Computed values

With r2SCAN+rVV10, we obtain for CuBa2Cl6 (No. 14) an energy above hull of 11 meV/atom, a cohesive energy of 4.11 eV/atom and a density of 3.74 g/cm³.